Compound; Space group; Functional; Remark; Result
TlBi2Cl7; P-1; r²SCAN+rVV10; -; "E above hull 0.0 meV/atom; E_coh 2.91 eV atom⁻¹; ρ_calc 5.07 g/cm^3; SOC-corrected formation energy -1.143 eV atom⁻¹"
FeRh6Ir; P4/mmm; DFT-r2SCAN; -; "occupation n_3d per Fe atom 6.4; centroid of the occupied Fe 3d PDOS (EF = 0) -3.67 eV; occupation n_4d per Rh atom 8.2; centroid of the occupied Rh 4d PDOS (EF = 0) -3.11 eV; occupation n_5d per Ir atom 7.8; centroid of the occupied Ir 5d PDOS (EF = 0) -3.74 eV"
cubic Ru2Ho2O7; #227; DFT-r2SCAN; -; "shear modulus 99.0 GPa; Young's modulus E 257 GPa; Poisson's ratio (μ) 0.30; ρ_calc 8.28 g/cm^3; inverse volume compressibility 215 GPa; universal anisotropy factor AU 0.00"
trigonal Bi2CdMgBa; #156; r²SCAN+rVV10; -; ΔEf -0.67 eV atom⁻¹
tetragonal Pt5MnP; #123; DFT-r2SCAN; -; "DOS at EF with SOC 0.43 per eV per atom; cohesive energy including spin-orbit coupling 5.13 eV atom⁻¹"
C19H14IN; P-1; r²SCAN+rVV10 shifted to the HSE06 gap; -; "index of refraction at 589 nm for light polarized 57° from the c-axis 1.71; index of refraction at 24° to the a-axis for a wavelength of 589 nm 2.12; index of refraction at 29° to the b-axis for a wavelength of 589 nm 2.28"
monoclinic Ga2Zn6Mn; #12; DFT-r2SCAN; -; "average QTAIM atomic volume of Mn 13.1 Å³; average QTAIM atomic volume of Zn 14.3 Å³; average QTAIM atomic volume of Ga 16.3 Å³"
2H-chromium disulfide; #194; r²SCAN+rVV10; -; calculated minimum direct band gap 0.81 eV
tetragonal RuZr2; #123; DFT-r2SCAN; -; "400–700 nm absorption cross section per volume of a sphere in water in the small-particle limit 12 μm²/μm³; 700–1350 nm absorption cross section per volume of a sphere in water in the small-particle limit 4.0 μm²/μm³"
Ba2Au3Ga4Sn; P-4m2; DFT-r2SCAN; metallic, and in good metals electrons carry most of the heat; "K/G 2.62; speed of sound (longitudinal) 3.31 km/s; transverse wave speed cT 1.67 km/s; vm 1.87 km/s; characteristic Debye temperature Θ 194 K; amorphous limit of the lattice thermal conductivity 0.45 W/(m·K)"
monoclinic Sn2AcNaBr8; #10; r²SCAN+rVV10; -; "principal EFG component Vzz at the Na site 0.43 ×10²¹ V/m²; quadrupole asymmetry parameter for sodium 0.02; magnitude of CQ(Na) 1.08 MHz; highest nuclear quadrupole resonance frequency of sodium 0.538 MHz; principal EFG component Vzz at the Ac site 8.46 ×10²¹ V/m²; quadrupole asymmetry parameter for actinium 0.78"
tetragonal Zn5Pd2RhMg2; #127; DFT-r2SCAN; -; "shortest Pd–Zn bond length 2.50 Å; shortest Mg–Pd bond length 2.54 Å; NN Zn–Zn separation 2.57 Å; shortest Rh–Zn bond length 2.67 Å"
tetragonal Pt9Mg2Sb; #123; DFT-r2SCAN; -; "ε″ (interband, 0.5 eV) 57; ε″ (interband, 0.75 eV) 29; ε″ (interband, 1 eV) 34; ε″ (interband, 1.25 eV) 34; ε″ (interband, 1.5 eV) 39; ε″ (interband, 2 eV) 38"
orthorhombic Ga2Au3Ca2; #63; DFT-r2SCAN; -; ΔEf -0.71 eV atom⁻¹
rhombohedral Ca3SiO5; R3m; r²SCAN + SOC; -; "VB spin splitting 0.00 meV; magnitude of the conduction-band spin splitting 0.00 meV"
BaSrAu2Sb2; P-3m1; r²SCAN+rVV10; -; "principal EFG component Vzz at the Ba site -0.77 ×10²¹ V/m²; quadrupole asymmetry parameter for barium 0.00; magnitude of CQ(Ba) 4.39 MHz; highest nuclear quadrupole resonance frequency of barium 2.19 MHz; principal EFG component Vzz at the Sr site 0.05 ×10²¹ V/m²; quadrupole asymmetry parameter for strontium 0.00"